According to harmonic transition-state theory on rev-vdW-DF2, SiHBr2* → SiHBr* + Br* on the Si-terminated (10-11) surface of hexagonal MoSi2 (remark: this method missed its lab check on barriers; the surface itself rearranges; an earlier saddle may be higher) has a lg(k_fwd/s⁻¹) at 200 °C of 11.7, a lg(k_fwd/s⁻¹) at 300 °C of 11.9, a lg(k_fwd/s⁻¹) at 400 °C of 12.0 and a log10 of the reverse rate coefficient in s⁻¹ per surface site at 300 °C, for unit coverages of the reacting species of 6.1.